crystal  method  remark  log10(k_f/s⁻¹) at 200 °C  log10(k_f/s⁻¹) at 300 °C  log10(k_f/s⁻¹) at 400 °C  base-10 logarithm of the per-site reverse rate constant in s⁻¹ at 300 °C and unit coverages
the reaction CHCO* → CH* + CO* on Ru(10-11)  harmonic transition-state theory on r²SCAN+rVV10//rev-vdW-DF2  the same calculation in rev-vdW-DF2 missed its lab check on barriers  8.0  9.0  9.6  -3.0